Calculated properties

Q: What does PET-MAD-S 1.6 (machine-learned potential) give for trigonal TaSiC2 [P3m1]?
A: The softest optical mode frequency at q = 0 (negative if unstable) is 86.87 cm⁻¹.